Crystal, System, Theory, Remark, Result
N dangling bond (backed by two Si) with S in place of the N near the interface of Si4O5N2 on Si(001), "within non-crystalline Si4O5N2, 4.5 Å from interface no. 2", HISS, one site in one model; not checked against measurements, passivation reaction energy (negative if exothermic) exchanging atoms with orthorhombic S8 and N2 molecules (Fermi level at mid-gap of Si) -1.21 eV
N dangling bond (backed by three Ga) with S in place of the N near the interface of Al2O3 on Al0.25Ga0.75N(0001), "1.2 Å deep in Al0.25Ga0.75N, interface 2, N-face (000-1) Al0.25Ga0.75N/Al2O3", HSE06, one site in one model; not checked against measurements, passivation reaction energy (negative if exothermic) exchanging atoms with orthorhombic S8 and N2 molecules (Fermi level at mid-gap of Al0.25Ga0.75N) -1.94 eV
N dangling bond (backed by two Si) with S in place of the N near the interface of nitrided SiO2 on Si(001), "within non-crystalline SiO2, 2.0 Å from interface no. 2", r2SCAN, one site in one model; not checked against measurements, passivation reaction energy (negative if exothermic) exchanging atoms with orthorhombic S8 and N2 molecules (Fermi level at mid-gap of Si) -0.52 eV
N dangling bond (backed by three Ga) with S in place of the N near the interface of SiO2 on the polar faces of GaN, "1.0 Å deep in GaN, interface 2, N-face (000-1) GaN/SiO2", HISS, one site in one model; the defect moves or rebonds away from this site; not checked against measurements, passivation reaction energy (negative if exothermic) exchanging atoms with orthorhombic S8 and N2 molecules (Fermi level at mid-gap of GaN) -1.68 eV